When the AlSb(110)/SrS₂(001) interface, coincidence cell 3 is calculated with r²SCAN+rVV10 with HSE06 band edges, the valence offset (film less substrate) is -0.101 eV and the conduction offset (film less substrate) is -0.923 eV. We ran r²SCAN+rVV10 with HSE06 band edges on I41/amd TaBO4(100) on Pm-3m ScF3(110) and found that its valence offset (film less substrate) is 2.46 eV and its conduction offset (film less substrate) is -1.04 eV. When the NaInSe₂(101̄4)/MoSe₂(0001) interface is calculated with r²SCAN+rVV10 with HSE06 band edges, the valence offset (film less substrate) is -0.269 eV and the conduction offset (film less substrate) is 0.111 eV. When the Sr₂Ta₂O₇(010)/Si₃Ge(112) [diamond structure (110)] interface is calculated with r²SCAN+rVV10 with HSE06 band edges, the valence offset (film less substrate) is -3.74 eV and the conduction offset (film less substrate) is -0.213 eV. When the Cu₂MgSiS₄(010)/Li₂CeN₂(0001) interface is calculated with r²SCAN+rVV10 with HSE06 band edges, the valence offset (film less substrate) is -0.249 eV and the conduction offset (film less substrate) is 0.180 eV. When the SiO₂(001) [I4̄2d]/AgSbF₆(100) interface is calculated with r²SCAN+rVV10 with HSE06 band edges, the valence offset (film less substrate) is -1.74 eV and the conduction offset (film less substrate) is 2.75 eV. We ran r²SCAN+rVV10 with HSE06 band edges on the GdTaO₄(001)/YScO₃(100) interface (remark: 4f levels left out) and found that its valence offset (film less substrate) is -0.772 eV and its conduction offset (film less substrate) is -1.47 eV. We ran r²SCAN+rVV10 with HSE06 band edges on the tetragonal ZrO₂(100)/CaGeN₂(100) interface and found that its valence offset (film less substrate) is -1.89 eV and its conduction offset (film less substrate) is -0.208 eV. When the BiOBr(001)/PbClF(001) interface is calculated with r²SCAN+rVV10 with HSE06 band edges, the valence offset (film less substrate) is 0.138 eV and the conduction offset (film less substrate) is -1.35 eV. When the CdGeAs₂(101)/cubic BN(110) interface is calculated with r²SCAN+rVV10 with HSE06 band edges, the valence offset (film less substrate) is 2.54 eV and the conduction offset (film less substrate) is -2.80 eV. When the SnF₃(100)/GaSb(100) interface is calculated with r²SCAN+rVV10 with HSE06 band edges, the valence offset (film less substrate) is -3.61 eV and the conduction offset (film less substrate) is -0.258 eV. When the LaTaO₄(100)/Sb₂Se₃(100) interface is calculated with r²SCAN+rVV10 with HSE06 band edges, the valence offset (film less substrate) is -2.78 eV and the conduction offset (film less substrate) is 0.880 eV. We ran r²SCAN+rVV10 with HSE06 band edges on the NdN(100)/GaAs(100) interface (remark: 4f levels left out) and found that its valence offset (film less substrate) is -0.526 eV and its conduction offset (film less substrate) is -1.34 eV. When the AlAs(110)/YScO₃(100) interface, coincidence cell 2 is calculated with r²SCAN+rVV10 with HSE06 band edges, the valence offset (film less substrate) is 2.78 eV and the conduction offset (film less substrate) is -1.54 eV. We ran r²SCAN+rVV10 with HSE06 band edges on the Mg₂NF(001)/GaAs(110) interface and found that its valence offset (film less substrate) is -1.02 eV and its conduction offset (film less substrate) is 1.35 eV. We ran r²SCAN+rVV10 with HSE06 band edges on the GeSb₂Te₄(0001)/MgAl₂C₂(0001) interface and found that its valence offset (film less substrate) is 0.264 eV and its conduction offset (film less substrate) is -2.03 eV. When the Ca₄Al₆O₁₃(100)/Ge(100) interface is calculated with r²SCAN+rVV10 with HSE06 band edges, the valence offset (film less substrate) is -3.97 eV and the conduction offset (film less substrate) is 0.954 eV. We ran r²SCAN+rVV10 with HSE06 band edges on the LaCuOS(101)/rhombohedral Al₂O₃(0001) interface and found that its valence offset (film less substrate) is 3.60 eV and its conduction offset (film less substrate) is -1.74 eV. We ran r²SCAN+rVV10 with HSE06 band edges on the rhombohedral GeTe(112̄0)/B₄C(010) interface and found that its valence offset (film less substrate) is 1.61 eV and its conduction offset (film less substrate) is -1.47 eV. When the CsBr(110)/SiO₂(100) [I4̄2d] interface is calculated with r²SCAN+rVV10 with HSE06 band edges, the valence offset (film less substrate) is 2.61 eV and the conduction offset (film less substrate) is 0.351 eV. When the orthorhombic BaTiO₃(100)/MgS(100) interface is calculated with r²SCAN+rVV10 with HSE06 band edges, the valence offset (film less substrate) is -1.68 eV and the conduction offset (film less substrate) is -2.00 eV. We ran r²SCAN+rVV10 with HSE06 band edges on I4/mmm Ba2ZrO4(001) on P3121 Te(10-10) and found that its valence offset (film less substrate) is -1.66 eV and its conduction offset (film less substrate) is 2.53 eV. We ran r²SCAN+rVV10 with HSE06 band edges on the Ge(100)/LaP(100) interface and found that its valence offset (film less substrate) is 0.536 eV and its conduction offset (film less substrate) is 1.13 eV. We ran r²SCAN+rVV10 with HSE06 band edges on the CuGaSe₂(101)/ZnWO₄(010) interface and found that its valence offset (film less substrate) is 2.65 eV and its conduction offset (film less substrate) is -0.338 eV.